DFT results

Crystal, System, Method, Remark, Result
W(110) (clean surface), "reaction RuCpEt(CO)2 → C9H9O2Ru* + H* (by C-H scission; RuCpEt(CO)2 = dicarbonyl(cyclopentadienyl)(ethyl)ruthenium), 1.13 nm² supercell", optB88-vdW//r2SCAN+rVV10, not checked against measurements, "reaction energy (from the separated reactants to the adsorbed products, with the surface annealed) -4.30 eV"
SiCl2CH3* dissociation to SiClCH3* + Cl* at the (111) surface of copper, -, RPBE//rev-vdW-DF2, not checked against measurements, reaction energy (each species adsorbed separately) 0.13 eV
the reaction ScCp2Cl* + H* → ScCpCl* + CpH* on Al/Sc-terminated Al3Sc(111), -, r2SCAN+rVV10//rev-vdW-DF2, this method puts whole depositions too far uphill, reaction energy (each species adsorbed separately) 0.06 eV
amorphous HfO2, "reaction Hf-O + H2O → Hf-OH + H-O of one molecule with one Hf-O bond, lowest found in a search over such bonds", PBE0-D3(BJ) on r2SCAN+rVV10 geometries, the same calculation in r2SCAN+rVV10 missed its lab check on reaction energies; a learned potential made the glass; the search is unsure in glasses with a metal; the attacked bond doesn't fully break, "reaction energy (from the free gas and the empty glass, negative if favourable) -1.35 eV"
(CH3)2NNH2* dissociation to CH3N(CH2)NH2* + H* at the (110) surface of molybdenum, -, r2SCAN+rVV10//rev-vdW-DF2, not checked against measurements, reaction energy (each species adsorbed separately) -0.89 eV
Al(N(CH3)2)2(Cp)* → Al(N(CH3)2)(Cp)* + N(CH3)2* on the Al/Ir-terminated IrAl(110) surface, -, rev-vdW-DF2, this method puts whole depositions too far uphill, reaction energy (each species adsorbed separately) 0.05 eV
"hydrogenated amorphous silicon nitride (a-SiN:H, 20 at.% H, Si44N62H26 supercell)", "reaction Si-H + HF → Si-F + H2 of one molecule with one Si-H bond, one representative site, reacting bond 1.47 Å, attacked Si coordinated by H (1.47 Å) and 3 N (1.74, 1.75, 1.77 Å), leaving H by 1 Si", PBE0-D3(BJ) on r2SCAN+rVV10 geometries, the same calculation in r2SCAN+rVV10 missed its lab check on reaction energies; the glass is a bond-switching model, "reaction energy (from the free gas and the empty glass, with the by-product removed to the gas, negative if favourable) -1.26 eV"
Si3N4 with an amorphous structure, "reaction Si-N + H2S → Si-SH + H-N of one molecule with one Si-N bond, one scissile bond of 1.82 Å selected for a low-lying transition state, with 4 N around the target Si and 3 Si around the leaving N, whose other bonds are at 90° and 134° to it", rev-vdW-DF2 on r2SCAN+rVV10 geometries, the same calculation in r2SCAN+rVV10 missed its lab check on reaction energies; a learned potential made the glass; other bonds change too, "reaction energy (from the free gas and the empty glass, negative if favourable) 1.35 eV"
reaction cymene* + O* → cyclo[C(C(CH3)2)CHCHC(CH3)CHCH]* + OH* on Ru(10-11), cymene: p-cymene, RPBE//rev-vdW-DF2, not checked against measurements, reaction energy (each species adsorbed separately) 0.33 eV
decomposition of CHCHCHCCH* to CHCHCCH* + CH* on the Si-terminated (10-11) facet of hexagonal-phase MoSi2, -, optB88-vdW//rev-vdW-DF2, not checked against measurements, reaction energy (each species adsorbed separately) -0.16 eV
α-cristobalite SiO2(101) with a single-silanol surface concentration of 4.9 × 10¹⁴ cm⁻², "reaction O-AlMe2* + OH → O-AlMe(CH2)* + H2O (hydrogen abstraction by a radical; following O-H* + AlMe3 → O-AlMe2* + CH4; the grafted Al is bonded to one O and one OH of the surface), 1.63 nm² supercell", RPBE//r2SCAN+rVV10, not checked against measurements, "reaction energy (from the separated reactants to the separated products) -0.91 eV; reaction energy (from the separated reactants to the adsorbed products, before desorption) -0.92 eV; desorption energy of the gaseous product 0.01 eV"
OH-terminated α-Al2O3(0001) with a bridging-OH coverage of 15.3 per nm², "reaction O-H* + O-SiCl3* → (O)2SiCl2* + HCl (later ligand exchange; following O-H* + SiCl4 → O-SiCl3* + HCl; the grafted Si is bonded to one O of the surface), 1.37 nm² surface cell", r2SCAN+rVV10, not checked against measurements, "reaction energy (to the separated products) 0.91 eV; reaction energy (to the separated products, at the best site found) 0.60 eV; reaction energy (to the adsorbed products, before desorption) 0.38 eV; desorption energy of the gaseous product 0.54 eV"